formula  space group  system  functional  result
indium aluminum nitride In5AlN6  P-4m2  (001) biaxial strain, ε = +1.5%  GGA-PBEsol  energy relative to the unstrained cell 2.712 meV/atom; mean in-plane stress, positive in tension 2.108 GPa
TaNbP2  Pc  +1% biaxial strain in the (001) plane  PET-OMat-S+D3(BJ) (machine-learned potential)  lowest optical phonon at the zone centre (negative if imaginary) 130.5 cm⁻¹
Pb4SnS2Te3  C2/m  +0.5% biaxial strain in the (001) plane  PET-OMat-S (machine-learned potential)  volume 31.8 Å³/atom
TaW3S4Se4  P3m1  -0.5% uniaxial deformation along [1-100]  PBE+D3(BJ)  computed band gap 0.00 eV